First-principles data

Q: What does MS2 give for Ti6Ga2BC (Fm-3m, #225) (remark: doubtful: it includes the strain energy of another functional's geometry)?
A: The mixing energy relative to Ti3GaC and Ti3GaB in the Pm-3m structure is -3.498 meV atom⁻¹.